Computed values

Formula & Space group & Method & ΔE_f [eV/atom] \\
\hline
FeRu3Ga12 & Amm2 & HSE & -0.37 \\
RbBrF6 & R-3m & r²SCAN+D3(BJ)-ATM & -1.63 \\